First-principles data

With r2SCAN, we obtain for the yttrium gold oxide YAuO2 (R-3m, no. 166) an average volume per atom of 16.5 Å³ per atom.